DFT results

[DFT-r2SCAN] Sc6In2O in Fm-3m, no. 225: bulk modulus = 82 GPa
[DFT-PBEsol] BaCu4As2 in R-3m, (0001) surface: surface energy = 0.88 J/m²
[DFT-r2SCAN] Ba7CaW16O48(TeO3)8 in Cm, no. 8: formation energy = -2.28 eV per atom
[DFT-r2SCAN] C15 ZrW2: mean surface energy of the equilibrium shape = 3.16 J/m², flatness of the equilibrium shape = 1, elongation of the equilibrium shape = 1, sphericity of the equilibrium shape = 0.98, formation energy of a 5 nm particle = 0.312 eV per atom